First-principles data

1. AgSnTlS$_3$ [Cmcm, No. 63], -1.6% biaxial strain in the (001) plane: GGA-PBEsol (remark: doubtful: the gap is so narrow that the bands may be crossed or inverted) calculated band-gap energy 0.05 eV
2. BaYSe$_2$H [P4/mmm, No. 123], on the lattice of BaYSe2F: GGA-PBEsol calculated band-gap energy 1.39 eV